Simulation summary

According to HSE, the zinc rhodium nickel carbide ZnRh2NiC in P4/mmm has a cell volume per atom of 11.9 Å³/atom.